We ran DD-PBE0 on HSE06 geometries on Mn on In's site in bixbyite In2O3 in Ia-3 (charge 0, spin 2, on the In site with 6 O at a mean 2.19 Å, about C2 symmetry, nucleus: In with 6 O at 2.13 to 2.28 Å, 3.77 Å from the atom with the most spin, mean of 2 alike) (remark: the isotropic part lacks core polarization) and found that its ¹¹⁵In isotropic hyperfine constant is 10.1 MHz and its anisotropic ¹¹⁵In hyperfine interaction constant b (A∥ = a + 2b) is 0.61 MHz. We ran DD-PBE0 on HSE06 geometries on a missing In atom in indium gallium zinc oxide in P2/m, monoclinic (Ga and Zn ordered in rows, charge -1, spin 1, on the In site with 6 O at a mean 2.19 Å, about C2h symmetry, nucleus: In with 6 O at 2.12 to 2.28 Å, 3.98 Å from the atom with the most spin, mean of 2 alike) (remark: this charge is never the stable one; the isotropic part lacks core polarization) and found that its ¹¹⁵In isotropic hyperfine constant is -2.87 MHz and its anisotropic ¹¹⁵In hyperfine interaction constant b (A∥ = a + 2b) is -0.13 MHz.